[HSE06 (relaxed in HSE06)] Cl on O's site in amorphous In-Ga-Zn oxide (In:Ga:Zn = 3:2:1), at an O site originally bonded to Ga at 1.86 Å, Ga at 1.95 Å, In at 2.15 Å (remark: a learned potential made the glass; not checked against measurements; one site in one model; includes a lasting rearrangement of the glass): reaction energy ΔE for V_O (charge 0) + ½Cl2 → filled site (charge +1) with EF at the conduction band minimum (negative if favourable) = -2.91 eV, reaction energy ΔE for V_O (charge +2) + ½Cl2 → filled site (charge +1) with EF at the conduction band minimum (negative if favourable) = -2.38 eV
[r²SCAN] amorphous In-Ga-Zn oxide (In:Ga:Zn = 2:1:3), Ga atom (bonded to 4 O; to 5 O without the defect; 3.83 Å from the defect) at interstitial H (charge -1; as a hydroxyl; nearest metals Zn at 2.5 Å, Zn at 2.5 Å, Zn at 2.6 Å, In at 2.7 Å and In at 2.7 Å) (remark: such values missed their lab check; a learned potential made the glass; metals trap two of the electrons, and in HSE06 such forms are almost never as stable as charge +1; includes a lasting rearrangement of the glass): ⁷¹Ga C_Q = -23.2 MHz, EFG asymmetry parameter η = 0.81
[HSE06-D3(BJ)//r2SCAN+rVV10] model SiOCH: methylated a-SiO2, 2.8 Si-CH3 nm⁻², 1.4 OH nm⁻², reaction O-H* + Ru(EtCp)2 → O-Ru(EtCp)* + EtCpH (Ru(EtCp)2 = bis(ethylcyclopentadienyl)ruthenium) at a full inhibitor layer of methanesulfonic acid (bound by MeSO3H + OH* → CH3SO3* + H2O; 0.7 per nm²), 1.45 nm² supercell (remark: not checked against measurements; one patch of a glass that a learned potential made; the slab may have a lower form): apparent barrier (transition state vs. separated reactants) = 1.87 eV, activation barrier from the adsorbed state = 2.64 eV, ΔETS = ETS(with inhibitor) − ETS(without inhibitor), best site on each surface = 0.63 eV, final-state energy with products adsorbed, relative to reactants at infinite separation = 1.12 eV, overall reaction energy, separated reactants to separated products = 2.36 eV
[ωB97M-V//ωB97X-D3(BJ)] gaseous AlHF2, name: difluorohydridoaluminium: Al 3p AO contribution to the excess-electron MO (optimized anion) = 48 %, Al 3s AO contribution to the excess-electron MO (optimized anion) = 27 %, H 1s AO contribution to the excess-electron MO (optimized anion) = 7 %, F 2p AO contribution to the excess-electron MO (optimized anion) = 7 %, excess-electron orbital weight outside the occupied free-atom shells (relaxed anion) = 10 %, root-mean-square radius of the excess electron's orbital at the optimized anion geometry = 2.1 Å
[r²SCAN] tin-doped Si3Ge (P-4m2) with [Sn_Ge] = 1.5×10²¹ cm⁻³ (12.5% of that sublattice), ordered alloy phase, periodic dopants in the neutral charge state, lattice vectors of the r2SCAN-relaxed undoped host (remark: not checked against measurements): mean linear eigenstrain of the cell = 0.506 %, fractional change in the c lattice constant if the supercell were relaxed = 0.525 %, linear strain transverse to c on releasing the cell constraint = 0.496 %, linear lattice strain per unit dopant concentration = 3.35 Å³, calculated energy gap change attributable purely to doping-induced lattice strain = 0.032 eV
[HSE06 on r2SCAN geometries] InAs (F-43m) with Ge on 3.12% of the In sites (5.6×10²⁰ cm⁻³), periodic array of neutral dopants, at the undoped r2SCAN+rVV10 lattice, no spin-orbit coupling (remark: this method missed its lab check): optical bandgap increase with EF raised rigidly in the undoped host bands to give the same electron count = 1.467 eV, optical effective mass for the same electron doping modeled by a rigid Fermi-level shift in the undoped host = 0.230 m_e, bare plasma energy for the same number of electrons in the rigid bands of the undoped host = 1.83 eV
[transition-state theory on PBEsol] single Ru adatom on the Ru_0.75Al_0.25 surface alloy on Ru(0001) (alloyed in the top layer only) (remark: not checked against measurements; functionals disagree on its spin; the added element's arrangement is assumed): Γ_hop per path in the easiest direction at 25 °C = 0.27 s⁻¹, Γ_hop per path in the easiest direction at 100 °C = 120 s⁻¹, Γ_hop per path in the easiest direction at 250 °C = 120000 s⁻¹, Γ_hop per path in the easiest direction at 400 °C = 5.3e+06 s⁻¹
[PBEsol on HSE06 geometries] diamond cubic Si, Fe-H pair (Fe_i–H_i), charge 0, spin 3/2, about Cs symmetry, nucleus: Si with 3 Si at 2.36 to 2.42 Å and 1 Fe at 2.44 Å, 2.44 Å from the atom with the most spin: net unpaired spin inside the atomic Voronoi polyhedron = 0.118 electrons
[ωB97X-D3(BJ)] reactant complex of the gas-phase protolysis MoH2Cp2 + HI → MoH2CpI + CpH, total electron spin 0: H-C bond distance (bond that forms during the reaction) = 2.74 Å, Mayer bond order of the new H–C bond made by the reaction = 0.00
[PBEsol on HSE06 geometries] 4H-SiC in P63mc, interstitial Ta, 4H polytype, charge 0, spin 1/2, about C3v symmetry, nucleus: Ta with 6 C at 2.19 to 2.36 Å and 6 Si at 2.25 to 2.48 Å, part of the defect and with the most spin (remark: transition-metal guests' couplings missed their lab check; much of the isotropic part may be the PAW potential's error; the PAW potential made test molecules' isotropic parts too large; the orbital term is left out, and may be large; the isotropic part lacks core polarization): isotropic part a_iso of the ¹⁸¹Ta hyperfine tensor = -103 MHz
[LAK on r2SCAN geometries] amorphous indium gallium zinc oxide with an atomic ratio of In:Ga:Zn = 2:2:1, O atom (bonded to 3 In and 1 Zn; 3.86 Å from the defect) at interstitial H (charge -1; as a hydroxyl; nearest metals Ga at 2.4 Å, In at 2.4 Å, Zn at 2.5 Å, Zn at 2.7 Å and In at 3.1 Å) (remark: such values missed their lab check; a learned potential made the glass; metals trap two of the electrons, and in HSE06 such forms are almost never as stable as charge +1; includes a lasting rearrangement of the glass): C_Q(¹⁷O) = 1.82 MHz
[r²SCAN] rutile SnO2 in P42/mnm, #136, oxygen divacancy (V_O–V_O), lowest-energy structure taken separately for each charge (remark: not checked against measurements): relaxation volume for q = +2, EF at the VBM = 2.1 Å³, relaxation volume for q = +2, EF at the CBM = 19.2 Å³, gradient of formation energy against tensile biaxial strain, (001) plane, charge +2, p-type limit (EF at VBM) = -127 meV/%, ∂E_form/∂ε for [100] uniaxial loading with free lateral relaxation, tensile strain positive, charge +2, Fermi energy at the VBM = -25 meV/%
[RPBE//rev-vdW-DF2] TiCpCl adsorbed on Al-terminated Al3Ti(110) (remark: the same calculation in rev-vdW-DF2 missed its lab check): formation energy referenced to solid Ti and gas-phase CH4, HCl and H2 = 3.97 eV
[LAK with a full core hole on r2SCAN geometries] amorphous In-Ga-Zn oxide (In:Ga:Zn = 5:1:6), O atom (neighbours Zn at 1.97 Å (which has 5 O), In at 2.04 Å (6 O), In at 2.15 Å (5 O), Zn at 2.41 Å (5 O)), defect-free, quenched sample 4, 1 eV broadening, energy scale calibrated to ZnO's measured peak (remark: such values missed their lab check; a learned potential made the glass): E_onset (O K-edge, σ = 0.25 Mb) = 531.15 eV, O K-edge XAS intensity-weighted average energy (IWAE, 528–548 eV) = 538.31 eV, O K-edge XAS peak position (1st of 4 peaks) = 532.8 eV, energy of the 2nd of 4 peaks in the O K-edge XANES = 535.2 eV, position of the 3rd of 4 oxygen K-edge X-ray absorption peaks = 541.2 eV, position of the 4th of 4 absorption peaks at the O K edge = 544.0 eV
[r2SCAN+rVV10] capacitor at V = 0 (film: wurtzite Al0.67Sc0.33N (0001), both electrodes: NbN (111) with N termination), 8 cation layers thick, ordered alloy with zigzag minority-cation chains, rock-salt NbN strained to match the film, abrupt single-domain model, interface with the polarization pointing toward it (remark: not checked against measurements; the electrode is strained by up to 5.0%; an electrode reconstructed): surface density of contacts between the film's Al and the electrode's N = 7.2 per nm², min. contact length (film Al to electrode N) = 1.91 Å, mean contact distance d(Al_film–N_electrode) = 1.92 Å, surface density of contacts between the film's Sc and the electrode's N = 3.6 per nm², min. contact length (film Sc to electrode N) = 2.12 Å, mean contact distance d(Sc_film–N_electrode) = 2.12 Å
[rev-vdW-DF2] reaction Ir(EtCp)(cod)* → Ir(cyclo[C(CHCH3)CHCHCHCH])(cod)* + H* on Ir(111) precovered with 5.6 NH per nm², 1.61 nm² cell, cod: 1,5-cyclooctadiene (remark: this method missed its lab check on clean surfaces' barriers; the layer has a lower arrangement that the search missed; the layer rearranges into a lower form than its reference; the search may have missed a lower arrangement of the layer): activation energy (Ea) relative to the adsorbed reactant state = 1.52 eV, transition-state energy relative to the gas-phase reactant = 0.39 eV